Compound & Symmetry & Method & Result \\
\hline
SrCoO3 & Cmc21 & r2SCAN+U & field gradient Vzz (Sr) -1.55 ×10²¹ V/m²; field gradient's asymmetry (Sr) 0.26; quadrupole coupling size (Sr) 11.4 MHz; highest NQR line (Sr) 1.90 MHz \\
Mg2Pt5Sb & Pbam & DFT (r2SCAN) & width of hyperbolic range 0.00 eV; mean interband ε2 from 800 to 2500 nm 39 \\
Rb2LaYTe4 & P2/m & r2SCAN shifted to the HSE06 gap + SOC & refractive index at 589 nm (perpendicular to the ab plane) 2.57; refractive index at 589 nm (along b) 2.85; refractive index at 589 nm (along a) 2.86 \\
Mo2NiRh & Pmmn & DFT (r2SCAN) & mean interband ε2 from 800 to 2500 nm 59 \\
BaMo3(BO3)4 & C2 & r2SCAN+U shifted to the HSE06 gap & refractive index at long wavelengths 2.02; electronic permittivity 4.08; refractive index at 589 nm 2.00; birefringence at long wavelengths 0.112; birefringence at 589 nm 0.102; onset of direct absorption at 1 per μm 1.16 eV \\
BaAuGe3 & I4mm & DFT (r2SCAN) & plasma frequency 4.90 eV; rms Fermi velocity 9.45 ×10⁵ m/s; resistivity times mean free path 20.5 ×10⁻¹⁶ Ω m²; lowest plasma frequency 2.44 eV; highest plasma frequency 5.75 eV; resistivity times mean free path along best axis 15.2 ×10⁻¹⁶ Ω m² \\
Y2ScMg6 & P6/mmm & DFT (r2SCAN) & net magnetic moment 0.02 μB per atom \\
Sr3FeO4F & I4/mcm & r2SCAN+U & shear modulus 52.3 GPa; Young's modulus 132 GPa; Poisson ratio 0.27; density 5.07 g/cm³; hydrostatic bulk modulus 93.2 GPa; universal anisotropy index 0.08 \\